First-principles data

Sr2InSn (Fm-3m), (110) surface, 11.3 Å film by r2SCAN meta-GGA -> vacuum work function 3.04 eV
BaCaZn, film with its surfaces parallel to the (110) planes, ~11 Å thick, outermost Ba replaced by Sr by HISS -> vacuum work function 2.83 eV
tetragonal HfTaN(100) surface (P4/nmm), d_slab = 8.2 Å by HSE06 hybrid DFT -> vacuum work function 3.31 eV
orthorhombic Sc6NiZn5(010) surface (Cmmm), d_slab = 6.9 Å by r2SCAN meta-GGA -> vacuum work function 4.02 eV
ZrTiCoPd, film with its surfaces parallel to the (110) planes, approximately 8 Å thick, indexed in the ordered unit cell, with Ir on the outermost Co sites by DFT-LDA -> vacuum work function 4.26 eV
Co4CuAl5 (P4/mmm), (110) surface, 8.0 Å film by r²SCAN+rVV10 -> vacuum work function 4.93 eV
TiAuAl, film with its surfaces parallel to the (11-20) planes, ~11 Å thick, outermost Al replaced by In by v2-sregTM -> vacuum work function 4.53 eV
tetragonal CaMgLa2(110) surface (P4mm), d_slab = 13.0 Å by DFT (PBEsol) -> vacuum work function 2.96 eV
rhombohedral Ag7Cu2(10-11) surface (R-3), d_slab = 8.3 Å by HSE06 hybrid DFT -> vacuum work function 3.96 eV
Fe3Pt4Ni2 (C2/m), (001) surface, 7.6 Å film by DFT (PBEsol) -> vacuum work function 4.41 eV
tetragonal VW4Si3(101) surface (I4/mcm), d_slab = 10.7 Å by DFT (PBEsol) -> vacuum work function 4.59 eV
tetragonal Sr4AuGa(110) surface (P4/mmm), d_slab = 8.2 Å by DFT (PBEsol) -> vacuum work function 2.79 eV
HfTa2TiSe8, sheet by DFT (PBEsol) -> vacuum work function 5.06 eV
hexagonal IrRhZn4Si2(11-20) surface (P-6m2), d_slab = 4.0 Å by r2SCAN meta-GGA -> vacuum work function 4.72 eV
tetragonal AgInSn2(110) surface (P4/mmm), d_slab = 7.0 Å by DFT (PBEsol) -> vacuum work function 4.26 eV
tetragonal ScTiPd2(110) surface (P4/mmm), d_slab = 8.9 Å by r2SCAN meta-GGA -> vacuum work function 3.74 eV
Au7Ag2In2 (C2/m), (110) surface, 6.2 Å film by HSE06 hybrid DFT (remark: doubtful: the cells may differ in a second way, such as a distortion that only some of them made, so their differences needn't come from the stated change) -> vacuum work function 4.52 eV
monoclinic TaNi6Cu5(001) surface (P2/m), d_slab = 12.2 Å by r²SCAN+rVV10 -> vacuum work function 4.94 eV
BaSi2, (010) film, about 8 Å thick, with Sr for the outermost Ba by DFT (PBEsol) -> vacuum work function 3.80 eV
tetragonal CoTi2Ge2(100) surface (P4/mbm), d_slab = 9.1 Å by r2SCAN meta-GGA -> vacuum work function 4.01 eV
orthorhombic CaCuIn2(010) surface (Cmcm), d_slab = 10.6 Å by r2SCAN meta-GGA -> vacuum work function 2.86 eV
hexagonal ScAuSn(10-10) surface (P6_3mc), d_slab = 15.7 Å by GAM -> vacuum work function 4.36 eV
NbMo3S8, neutral Mo-site vacancy (V_Mo) (site 3 of 3) in a sheet, 36-atom supercell by optB88-vdW -> vacuum work function 5.95 eV
ZrAuZn2, (110) film, about 9 Å thick, with Ga for the outermost Zn by r2SCAN meta-GGA -> vacuum work function 4.20 eV
Sc2Ti2Sn2N (I4/mmm), (001) surface, 7.4 Å film by r2SCAN meta-GGA -> vacuum work function 3.62 eV
rhombohedral Pt3Cu(11-20) surface (R-3m), d_slab = 6.8 Å by optPBE-vdW -> vacuum work function 5.08 eV
tetragonal SrRhSn(100) surface (P4/nmm), d_slab = 9.0 Å by HSEsol -> vacuum work function 3.22 eV
cubic TiRhAs(110) surface (F-43m), d_slab = 6.2 Å by DFT-LDA -> vacuum work function 4.43 eV
orthorhombic Ga2AlN2As(100) surface (Imm2), d_slab = 5.1 Å by HSE06 hybrid DFT -> vacuum work function 4.23 eV
Mn2Ag2AlS6, film with its surfaces parallel to the (010) planes, thickness ≈ 10 Å, indices referred to the ordered cell by DFT (PBEsol) -> vacuum work function 5.40 eV
Ra2YMoO6 (Fm-3m), (110) surface, 6.0 Å film by HSE06 hybrid DFT -> vacuum work function 3.14 eV
Ba2CoN2, film with its surfaces parallel to the (001) planes, approximately 13 Å thick, indexed in the ordered unit cell, with O on the outermost N sites by DFT (PBEsol) (remark: doubtful) -> vacuum work function 1.28 eV